According to DD-RSH-CAM, C on Hf's site in 1T-HfS2 [P-3m1] has a distance from the C atom to its nearest neighbour, S (charge +2) of 1.72 Å, a displacement of the C atom from the lattice site (charge +2) of 1.41 Å, a distance from the C atom to its nearest neighbour, S (charge 0) of 1.72 Å, a displacement of the C atom from the lattice site (charge 0) of 1.25 Å, a distance from the C atom to its nearest neighbour, S (charge -1) of 1.75 Å and a displacement of the C atom from the lattice site (charge -1) of 1.25 Å.
At the HSE06 hybrid DFT level, the point defect Cᵢ in Ge₄SeS₃ [P1̄, triclinic] (an ordered alloy) shows a distance from the C atom to its nearest neighbour, S (charge +2) of 1.78 Å, a distance from the C atom to its nearest neighbour, S (charge +1) of 1.76 Å, a distance from the C atom to its nearest neighbour, S (charge 0) of 1.77 Å and a distance from the C atom to its nearest neighbour, S (charge -2) of 1.75 Å.